First-principles data

Calculations on ordered Sc0.5Al0.5Zr6N8 [P4/mmm] with DFT (r2SCAN) yield a lowest plasma energy E_p over electric-field directions of 4.98 eV, a middle principal plasma frequency normalised by the highest of 1, an α_sol (flat surface) of 45 %, a light transmittance τ_v of a layer of thickness 200 nm under daylight illumination of 4 %, a −ε′/ε″ (555 nm) of 0.00 and a reflectance at 555 nm of 13 %. Calculations on K6ThB48 [Pm-3m] with DFT (r2SCAN) yield a lowest plasma energy E_p over electric-field directions of 3.82 eV, a middle principal plasma frequency normalised by the highest of 1, an α_sol (flat surface) of 55 %, a light transmittance τ_v of a layer of thickness 200 nm under daylight illumination of 28 %, a −ε′/ε″ (555 nm) of 0.00 and a reflectance at 555 nm of 13 %. Calculations on CaYCu2O4 [I4/mmm] with DFT (r2SCAN) yield a lowest plasma energy E_p over electric-field directions of 1.55 eV, a middle principal plasma frequency normalised by the highest of 1, an α_sol (flat surface) of 59 %, a light transmittance τ_v of a layer of thickness 10 nm under daylight illumination of 84 %, a −ε′/ε″ (633 nm) of 0.00 and a reflectance at 633 nm of 8 %. Calculations on Cu4MgNiGa2S8 [I-4m2] (wavelength: 555, thickness: 200) with DFT (r2SCAN) yield a lowest plasma energy E_p over electric-field directions of 0.58 eV, a middle principal plasma frequency normalised by the highest of 1, a spectral width of the transparent region above the lowest plasmon frequency of 0.00 eV, a reflectance at 555 nm of 8 %, a −ε′/ε″ (555 nm) of 0.00 and a L* value of 35. With DFT (r2SCAN), we obtain for BiTiWO6 [R3] a lowest plasma energy E_p over electric-field directions of 3.16 eV, a middle principal plasma frequency normalised by the highest of 0.87, an α_sol (flat surface) of 71 %, a light transmittance τ_v of a layer of thickness 10 nm under daylight illumination of 94 %, a −ε′/ε″ (633 nm) of 0.00 and a reflectance at 633 nm of 6 %. With DFT (r2SCAN), we obtain for NbS2 (niobium disulphide) [R-3m] (wavelength: 633, thickness: 10) a lowest plasma energy E_p over electric-field directions of 1.51 eV, a middle principal plasma frequency normalised by the highest of 1, a reflectance at 633 nm of 48 %, a −ε′/ε″ (633 nm) of 0.20, a L* value of 66 and a redness (a*) of 10. Calculations on Cd2B9N9 [P2/m] (wavelength: 633, thickness: 10) with DFT (r2SCAN) yield a lowest plasma energy E_p over electric-field directions of 0.00 eV, a middle principal plasma frequency normalised by the highest of 0.99, a spectral width of the transparent region above the lowest plasmon frequency of 1.97 eV, a reflectance at 633 nm of 65 %, a −ε′/ε″ (633 nm) of 0.00 and a L* value of 82. Calculations on InWN2 [P-6m2] with DFT (r2SCAN) yield a lowest plasma energy E_p over electric-field directions of 4.40 eV, a middle principal plasma frequency normalised by the highest of 0.85, an α_sol (flat surface) of 52 %, a light transmittance τ_v of a layer of thickness 10 nm under daylight illumination of 43 %, a −ε′/ε″ (633 nm) of 0.00 and a reflectance at 633 nm of 24 %. Calculations on HfN (hafnium mononitride) [P6_3/mmc] with DFT (r2SCAN) yield a lowest plasma energy E_p over electric-field directions of 4.82 eV, a middle principal plasma frequency normalised by the highest of 0.81, an α_sol (flat surface) of 22 %, a light transmittance τ_v of a layer of thickness 10 nm under daylight illumination of 45 %, a −ε′/ε″ (633 nm) of 2.07 and a reflectance at 633 nm of 83 %. With r²SCAN+rVV10, we obtain for Ba3Bi2O [Cmcm] a lowest plasma energy E_p over electric-field directions of 0.20 eV, a middle principal plasma frequency normalised by the highest of 0.73, an α_sol (flat surface) of 58 %, a light transmittance τ_v of a layer of thickness 10 nm under daylight illumination of 61 %, a −ε′/ε″ (633 nm) of 0.00 and a reflectance at 633 nm of 30 %. Calculations on B2 LuCu (wavelength: 555, thickness: 10) with DFT (PBEsol) yield a lowest plasma energy E_p over electric-field directions of 5.52 eV, a middle principal plasma frequency normalised by the highest of 1, a reflectance at 555 nm of 43 %, a −ε′/ε″ (555 nm) of 0.22, a L* value of 73 and a redness (a*) of 11. With DFT (r2SCAN), we obtain for ordered Sr0.5Ca0.5NiH3 [P4/mmm] a lowest plasma energy E_p over electric-field directions of 4.84 eV, a middle principal plasma frequency normalised by the highest of 1, an α_sol (flat surface) of 42 %, a light transmittance τ_v of a layer of thickness 200 nm under daylight illumination of 4 %, a −ε′/ε″ (555 nm) of 0.00 and a reflectance at 555 nm of 14 %.